Simulation summary

* cuprite red copper oxide, complex formed by chlorine on the oxygen site and chlorine on the oxygen site, charge 0: r²SCAN (remark: such values missed their lab check, which had only other elements) initial-state Cu 2p core-level shift (CLS, binding-energy scale) from pristine bulk for one atom in the shell 4.0 Å from the defect center, higher in value of the shell's 2 site classes 0.36 eV, initial-state ΔBE(Cu 2p) vs. defect-free crystal (single atom at r = 4.6 Å from defect center) 0.43 eV, mean initial-state Cu 2p binding energy shift of 2 atoms at 4.8 Å from the defect centre, relative to the pristine crystal -0.38 eV, mean initial-state Cu 2p binding energy shift of 2 atoms at 5.5 Å from the defect centre, relative to the pristine crystal 0.48 eV
* 4H-carborundum, complex formed by arsenic on the silicon site and vanadium on the silicon site, 4H polytype, charge 0, spin 1, on the hexagonal site of Si and the quasi-cubic site of Si, about Cs symmetry, nucleus: C with 2 Si at 1.86 Å, 1 As at 1.89 Å and 1 V at 2.07 Å, 2.07 Å from the atom with the most spin: DD-PBE0 on HSE06 geometries isotropic ¹³C hyperfine coupling constant -14.3 MHz, ¹³C anisotropic hyperfine parameter b (A∥ = a + 2b) 0.82 MHz, Voronoi spin population of the atom 0.011 electrons
* V_N–H pair near the Al$_2$O$_3$/GaN(0001) heterointerface, 6.2 Å into the GaN from interface 2, the N face, (000-1), of GaN against Al2O3: HSE06 (remark: one site in one model) total spin moment in charge state +1 1 μ_B, shortest interatomic distance from the H atom to a bonded neighbour, Ga, charge state +1 1.751 Å, IAO charge of the H atom, charge state +1 -0.14 e, peak single-atom spin from Hirshfeld population analysis, on Ga, in the +1 charge state 0.23 μ_B
* theta-aluminum(III) oxide, interstitial manganese (Mn$_{i}$) diffusion, path: the lowest for long-range travel along one line, charge +2: r²SCAN (remark: a rival form or path lies close; the supercell may bias an open shell's anisotropy; it may have changed its form; not checked against measurements) diffusion barrier at -2% equibiaxial strain in the (001) plane 1.155 eV
* HfO2 [Pca21], Mg on Hf's site next to Ti on Hf's site, charge -1, spin 1/2, about C1 symmetry, nucleus: O with 3 Hf at 2.05 to 2.15 Å, 2.76 Å from the atom with the most spin: PBEsol on HSE06 geometries (remark: this charge is never the stable one; the electron may be partly the host's own) Fermi contact hyperfine coupling a$_{iso}$ of ¹⁷O -3.69 MHz, A$_{dip}$(¹⁷O) (A∥ = A$_{iso}$ + 2A_dip) -4.63 MHz, ¹⁷O nuclear quadrupole coupling e²Qq/h 2.02 MHz, Voronoi spin population of the atom 0.027 electrons
* Ga-N bond breaking by HF(aq) plus H$_3$O⁺(aq) in GaN modeled as a Ga(NH$_2$)$_2$(NH$_3$)-NHGa(NH$_2$)$_2$(NH$_3$) cluster, 3 further explicit waters, etchant at 1 mol/L, its parts already together, a path on which the metal first binds the new group: r2SCAN-D4/SMD//B3LYP-D4 (remark: this method missed its lab check; the change with temperature is unreliable; the metal has fewer neighbors than in many solids, so may react far more easily than its film; the metal may hold too few waters; ωB97M-V's barriers on metals are below measured ones; forms with a further bridge, which can be much lower, were left out) log10 of the pseudo-first-order Eyring rate constant per bond in s⁻¹ at 80 °C and 1 mol/L preassociated etchant 2.8
* *SiF$_2$I → *SiF$_2$ + *I on the Co/Si-terminated CoSi$_2$(110) facet: harmonic transition-state theory on r2SCAN+rVV10//rev-vdW-DF2 (remark: the same calculation in rev-vdW-DF2 missed its lab check on barriers) log10 of the forward rate constant in s⁻¹ at 200 °C 12.8, log10 of the forward rate constant in s⁻¹ at 300 °C 12.8, log10 of the forward rate constant in s⁻¹ at 400 °C 12.8, lg(k$_{rev}$/s⁻¹) at 300 °C, site-normalised, unit coverages 11.8
* carbon [Fd$\bar{3}$m, No. 227], complex formed by a substitutional aluminum impurity and a substitutional sulfur impurity, charge 0, spin 1/2, about Cs symmetry, nucleus: C with 4 C at 1.53 to 1.55 Å, 3.02 Å from the atom with the most spin, mean of 2 alike: DD-PBE0 on HSE06 geometries isotropic ¹³C hyperfine coupling constant 14.8 MHz, ¹³C anisotropic hyperfine parameter b (A∥ = a + 2b) 0.65 MHz, Voronoi spin population of the atom 0.005 electrons
* niobium diboride [P6/mmm, No. 191], tungsten diffusion by exchange with a vacancy, on Nb's site, paired with a vacancy of Nb: r²SCAN net atomic charge of W from Bader analysis, lowest-energy state 1.13 e, local magnetic moment on W in the most stable configuration 0 μ_B, relaxation volume in the lowest-energy state -6.5 Å³, d$_{min}$(W-B) in the lowest-energy configuration 2.39 Å, d$_{min}$(W-Nb) in the lowest-energy configuration 3.07 Å
* N diffusion along the Σ5 (001) twist grain boundary in bcc Mo: PBEsol (remark: the same calculation in r2SCAN missed its lab check) substitutional nitrogen energy relative to the most stable nitrogen state there 1.91 eV, relative energy of interstitial N, referenced to the most stable N state there 0.00 eV
* wurtzite gallium mononitride, complex formed by cadmium on the gallium site and manganese on the gallium site, charge -1, spin 2, about Cs symmetry, nucleus: Ga with 4 N at 1.95 Å, 3.18 Å from the atom with the most spin, mean of 2 alike: HSE06 Voronoi spin population of the atom 0.004 electrons, N$_s$↑ − N$_s$↓ in the atom's PAW sphere 0.002 electrons, PAW-sphere p spin population of the atom 0.002 electrons
* reaction Rh(cod)Cp(g) + 5/4 CH3OH(g) → Rh(s) + 13/8 cod(g) + 5/4 HCHO(g), cod: 1,5-cyclooctadiene: RPBE//rev-vdW-DF2 (remark: this method missed its lab check, putting depositions too far uphill) ΔE$_{el}$ for the reaction 0.62 eV, reaction free energy at 200 °C with each gas at 1 bar 0.03 eV, reaction free energy at 300 °C with each gas at 1 bar -0.09 eV, reaction free energy at 400 °C with each gas at 1 bar -0.20 eV